First-principles data

Task: estimate the r2SCAN result for Pu₅Si₃ [I4/mcm, No. 140].
Answer: density of states within about 0.4 eV of the Fermi level 1.449 states/eV per atom, spin polarisation near the Fermi level 90.83 % and largest spin moment on one atom 5.138 μB

Q: What does r2SCAN give for Sc₆Se₅ [C2/m, No. 12]?
A: The bulk modulus is 78 GPa.

Q: What does revTPSS give for MnCoCdSi [P4mm] (+3.6% biaxial strain in the (100) plane)?
A: The density of states within about 0.2 eV of the Fermi level is 0.429 states/eV per atom, the mean Fermi velocity is 3.966 10⁵ m/s, the spin polarisation near the Fermi level is -13.30 % and the largest spin moment on one atom is 2.699 μB.

Task: estimate the r2SCAN result for Ti8Fe6IrPt [I4/mmm].
Answer: volume 13.3 Å³ per atom

Q: What does HISS give for C4Cl3CoO4Pb [R3]?
A: The electron effective mass is 2.56 electron masses.

Task: estimate the r2SCAN+rVV10 result for Fe₅Si [P3̄m1, No. 164].
Answer: magnetic moment 2.06 μB per atom

Task: estimate the r2SCAN result for WMoNi2 [P4/mmm] (remark: doubtful).
Answer: mean Fermi velocity 3.691 10⁵ m/s

Task: estimate the GLLB-SC result for B₂O₃-I (+3% strain along [0001], no Poisson relaxation).
Answer: computed smallest direct gap 11.10 eV

Q: What does PET-OMat-S (machine-learned potential) give for U₂Mn [P6/mmm, No. 191]?
A: The shear modulus (Hill average) is 65.92 GPa, the Young's modulus (Hill average) is 177.1 GPa, the elastic constant C11 is 300.9 GPa, the elastic constant C12 is 225.4 GPa, the elastic constant C13 is 96.53 GPa and the elastic constant C33 is 286.0 GPa.

Q: What does r2SCAN give for Y₄Rh₃Pt [P4/mmm, No. 123] ((110) plane strained biaxially by +3%)?
A: The density of states within about 0.2 eV of the Fermi level is 0.498 states/eV per atom and the mean in-plane stress, positive in tension is 5.067 GPa.

Q: What does MACE-MPA-0 (machine-learned potential) give for Ca₂RuTaO₆ [C2/m, No. 12]?
A: The shear modulus (Hill average) is 56.64 GPa, the Young's modulus (Hill average) is 152.9 GPa, the Poisson's ratio (Hill average) is 0.350, the longitudinal speed of sound in a polycrystal is 6.291 km/s, the transverse speed of sound in a polycrystal is 3.022 km/s and the elastic Debye temperature is 438.6 K.

Q: What does PET-MAD-S 1.6+D3(BJ) (machine-learned potential) give for MgHg3Se3Te [P3m1] (-3% biaxial strain in the (11-20) plane)?
A: The energy relative to the unstrained cell is 9.241 meV/atom and the mean in-plane stress, positive in tension is -1.605 GPa.